In2GaBSb4 (space group I-42m, tetragonal) | DFT-r2SCAN | formation energy per atom 0.02 eV atom⁻¹
TiVPt2Se8 (space group P2/m, monoclinic) | r2SCAN+rVV10 | D_calc 7.186 g cm⁻³ | mean nearest-neighbor separation 2.523 angstrom | a-axis lattice constant 6.210 angstrom | cell length b 3.607 angstrom | lattice parameter c 11.56 angstrom | β (conventional cell) 90.96 deg
Ba4SbAsBr2 (space group I-4m2, tetragonal), fixed Sr4SbAsBr2 cell | DFT-HSE06 | calculated Eg 0.62 eV
β-O, at p = 1 GPa | CHGNet 0.3.0+D3(BJ) (machine-learned potential) | volume per atom 17.7 A^3/atom
Ca4Zr3O10 (space group I4/mmm, tetragonal) | LDA+U | calculated Eg (direct) 3.350 eV
TiMnCoGa (space group F-43m, cubic) | AM05 | DOS within ~0.2 eV of EF 1.065 states/eV per atom | mean Fermi velocity ⟨vF⟩ 1.326 10⁵ m/s | spin polarization near the Fermi level -88.93 % | maximum spin magnetic moment on a single atom 0.856 μB
bcc Sr, +1.5% biaxial strain parallel to (111), zero out-of-plane strain | DFT-r2SCAN | DOS within ~0.2 eV of EF 1.616 states/eV per atom | mean Fermi velocity ⟨vF⟩ 2.971 10⁵ m/s | strain energy per atom 2.038 meV atom⁻¹ | average in-plane stress (σxx + σyy)/2 (tensile > 0) 0.395 GPa
TiSi2-type RuAl2, -1% isotropic strain within the (001) plane | PET-OMAD-S (machine-learned potential) | strain energy per atom 2.977 meV atom⁻¹ | average in-plane stress (σxx + σyy)/2 (tensile > 0) -3.537 GPa
ZrPt5Co2 (space group I4/mmm) | DFT-PBEsol | C13 197.4 GPa | C33 319.1 GPa | C44 131.0 GPa | maximum spin magnetic moment on a single atom 1.929 μB | Poisson's ratio (Voigt–Reuss–Hill average) 0.310 | aggregate compressional wave velocity VP 4.775 km/s
CsAsO2 (space group P3121) | DFT-HSE06 | calculated Eg 3.58 eV
Sn4C2TeSe (space group P-6m2, hexagonal), at p = 9 GPa | rMS-RPBEl (remark: doubtful) | DOS within ~0.2 eV of EF 0.362 states/eV per atom
Mg2YSbO6 (space group R3, rhombohedral) | HSEsol | calculated Eg 5.25 eV
TiW4Se10 (space group P-3m1, trigonal) | r2SCAN+rVV10 | volume per atom 21.0 A^3/atom
Ti2CoVSi2 (space group R3m) | WC | net magnetization 0.24 μB/atom
MgHgZnSe3 (space group Imm2, orthorhombic) | SevenNet-l3i5+D3(BJ) (machine-learned potential) | volume per atom 26.0 A^3/atom
PbGe3O8 (space group C2/m, monoclinic), -0.8% [010] uniaxial strain | DFT-r2SCAN | CBM effective mass 0.20 m_0